Computed values

InGa5P6 (space group P31m) / PBEsol / formation energy per atom -0.36 eV/atom
rhombohedral Cd7Se5Te2 (space group R-3m) / r2SCAN / formation energy per atom -0.57 eV/atom
rhombohedral Ga3AlBAs5 (space group R3m) / r2SCAN / formation energy per atom -0.29 eV/atom
rhombohedral Ag2CdGeCl6 (space group R3) / WC / formation energy per atom -0.90 eV/atom